## Ag3Al5 [Amm2]
EAM (force field) results
mean atomic volume: 16.7 Å³ per atom

## TiSi3O8 [P3m1]
RPBE results
calculated direct band gap: 4.439 eV

## Cd2ZnSe3 [I-4m2], (001) biaxial strain, ε = +2%
DFT (r2SCAN) results
directionally averaged hole effective mass (harmonic mean): 0.251 m_e
strain energy: 3.254 meV atom⁻¹
average in-plane normal stress (+ tensile, − compressive): 0.983 GPa

## SnGe3Si [R3m]
PET-MAD-S 1.6 (machine-learned potential) results
bulk modulus: 61 GPa

## W3MoSe8 [P-6m2], -1% biaxial strain in the (0001) plane
DFT-PBEsol results
directionally averaged hole effective mass (harmonic mean): 0.931 m_e

## SnSi2Ge3 [Cm], Cm site ordering
MACE-MPA-0 (machine-learned potential) results
formation energy from the elements: 0.07 eV per atom

## SnHg3Se3Te [P4mm]
PET-OMAD-S (machine-learned potential) results
remark: doubtful: it includes the strain energy of another functional's geometry
formation energy from the elements: -0.18 eV per atom

## LuYIn2O6 [Imm2]
r²SCAN+D3(BJ) results
remark: without LO-TO splitting
highest Γ-point phonon frequency: 665 cm-1